Simulation summary

- ordered ZnS₀.₂₅Se₀.₇₅ (P3m1, No. 156), -1.5% biaxial strain parallel to (0001): r2SCAN meta-GGA elastic strain energy 4.400 meV/atom, average of the two in-plane principal stresses (tension taken as positive) -2.187 GPa
- Tl₃VSe₄ (I4̄3m, No. 217), +1.5% biaxial strain parallel to (111): DFT (PBEsol) elastic strain energy 0.929 meV/atom, average of the two in-plane principal stresses (tension taken as positive) 0.370 GPa
- wurtzite CdSe (P63mc), -1% biaxial strain in the (10-10) plane: Stillinger-Weber (force field) elastic strain energy 1.899 meV/atom, average of the two in-plane principal stresses (tension taken as positive) -1.109 GPa
- LiTlZrF₆ (P312, No. 149), +3% biaxial strain parallel to (0001): r2SCAN meta-GGA elastic strain energy 4.746 meV/atom, average of the two in-plane principal stresses (tension taken as positive) 1.441 GPa
- Mo₂ReSSe₅ (Cm, No. 8), -2.4% biaxial (001) strain at constant perpendicular cell length: rVV10 (remark: doubtful: two programs disagree under rVV10) elastic strain energy 12.40 meV/atom
- Ba₆Sr₂MgCa₃ (Imm2, No. 44), uniaxial [100] strain of -0.75%: HSE06 hybrid DFT elastic strain energy -0.972 meV/atom, uniaxial tensile stress (negative in compression) 0.080 GPa
- NbCo₂Zn (Fm3̄m, No. 225), -1.2% biaxial strain parallel to (001): PET-OMat-S (machine-learned potential) elastic strain energy 1.482 meV/atom, average of the two in-plane principal stresses (tension taken as positive) -1.239 GPa
- Al4NAs3 (Amm2), +0.5% biaxial strain in the (001) plane: GFN1-xTB (tight binding) (remark: doubtful: it relaxed to a cell whose proportions differ from the given one's by over 8%) elastic strain energy 0.236 meV/atom, average of the two in-plane principal stresses (tension taken as positive) 0.412 GPa
- Ti₂Ge₅C₇ (R3m, No. 160), +2.4% biaxial (0001) strain at constant perpendicular cell length: r2SCAN meta-GGA elastic strain energy 19.17 meV/atom, average of the two in-plane principal stresses (tension taken as positive) 9.828 GPa
- InSbGeTe₄ (R3m, No. 160), -1% biaxial strain parallel to (0001): rVV10 elastic strain energy 1.355 meV/atom, average of the two in-plane principal stresses (tension taken as positive) -0.686 GPa
- In3GaP3As (Pm), -1.5% biaxial strain in the (001) plane: r2SCAN meta-GGA elastic strain energy 4.914 meV/atom, average of the two in-plane principal stresses (tension taken as positive) -2.128 GPa
- Pt₂Au₃ (R3̄m, No. 166), +1% biaxial strain parallel to (0001): MACE-MPA-0 (machine-learned potential) elastic strain energy 2.341 meV/atom, average of the two in-plane principal stresses (tension taken as positive) 2.134 GPa